We ran DFT-r2SCAN on Au4Cu3Zn in C2/m and found that its density of states within about 0.4 eV of the Fermi level is 0.300 states/eV per atom.
We ran MS-B86bl on nickel substituting for copper (Ni_Cu) in BaCu2Si in R-3m (1 in 16) and found that its density of states within about 0.4 eV of the Fermi level is 0.435 states/eV per atom.
We ran GFN1-xTB (tight binding) on S substituting for Se (site 5 of 5) in SnPt4Se10 in P-3m1 (2.5% S) (remark: doubtful: differences from other cells or methods may come from unequal k-meshes, smearings or other settings) and found that its density of states within about 0.4 eV of the Fermi level is 0.448 states/eV per atom.
We ran DFT-PBEsol on V5CrC4 in Cm and found that its density of states within about 0.4 eV of the Fermi level is 0.579 states/eV per atom and its energy of mixing from Cr3C2 and V3C2 in the Cmcm structure is 6.927 meV/atom.